rhombohedral As₂SSe₂ (R3̄m, rhombohedral) was studied in rev-vdW-DF2, where its elastic constant C13 equals 21.68 GPa, its elastic constant C33 equals 41.52 GPa, its elastic constant C44 equals 20.42 GPa and its ν (Hill average) equals 0.228.